Simulation summary

Cr(CO)6 adsorbate on a hydroxylated monoclinic HfO2(-111) surface with terminal and bridging OH coverages of 2.3 and 2.3 per nm², respectively (molecularly adsorbed at 0.76 per nm²) was studied in ωB97M-V//r2SCAN+rVV10 (remark: not checked against measurements; a bond of the surface opens), where its E_ads (negative for stable adsorption) equals -0.94 eV.
Within ωB97M-V//r2SCAN+rVV10, atomic O adsorbed on α-quartz SiO2(10-10) with 7.6 vicinal silanols per nm² (coverage 0.76 per nm²) (remark: the same calculation in r2SCAN+rVV10 missed its lab check; at best metastable, as a reacted form is lower in r2SCAN+rVV10; a bond of the surface opens) is found to have an E_ads (negative for stable adsorption) of -1.08 eV and an adsorption energy relative to ½ O2 of 1.60 eV.
TiCl4 on amorphous Al2O3 with 7.2 OH/nm² (molecularly adsorbed at 0.90 per nm²) was studied in ωB97M-V//r2SCAN+rVV10 (remark: not checked against measurements; one small patch, and a learned potential made the glass; the surface is metastable, as it has a lower form), where its E_ads (negative for stable adsorption) equals -1.71 eV.
Within vdW-DF2, SiH2(NEt2)2 adsorbed on bare Co(0001) (molecularly adsorbed at 0.68 per nm²) (remark: the same calculation in r2SCAN+rVV10 missed its lab check; at best metastable, as a reacted form is lower in r2SCAN+rVV10) is found to have an E_ads (negative for stable adsorption) of -1.18 eV.
Within HSE06-D3//r2SCAN+rVV10, ClF3 adsorbed on H-terminated Si(111), with one H on each top Si atom (molecularly adsorbed at 0.87 per nm²) (remark: not checked against measurements; at best metastable, as a reacted form is lower in r2SCAN+rVV10) is found to have an E_ads (negative for stable adsorption) of -0.19 eV.
CH3 adsorbed on Ru(0001) precovered with 13.8 O per nm² (1.02 nm² cell) was studied in RPBE//rev-vdW-DF2 (remark: the same calculation in rev-vdW-DF2 missed its lab check on clean surfaces), where its adsorption energy (negative values indicate binding) equals -0.29 eV and its adsorption energy relative to that on the clean surface (positive = destabilized) equals 1.49 eV.
Within optB88-vdW//rev-vdW-DF2, Br adatom on the Mo(110) surface with an initial O areal density of 10.7 nm⁻² (surface cell area 1.12 nm²) (remark: the same calculation in rev-vdW-DF2 missed its lab check on clean surfaces; the layer has a lower arrangement that the search missed) is found to have an adsorption energy (negative values indicate binding) of -3.57 eV and an adsorption energy relative to that on the clean surface (positive = destabilized) of 0.45 eV.
Within RPA+rSE@PBEsol//r2SCAN+rVV10, SiCl4 on the fluorinated (111) surface of bixbyite Y2O3 carrying 3.1 bridging F atoms per nm² (molecularly adsorbed at 0.52 per nm²) (remark: not checked against measurements; at best metastable, as a reacted form is lower in r2SCAN+rVV10) is found to have an E_ads (negative for stable adsorption) of -1.63 eV.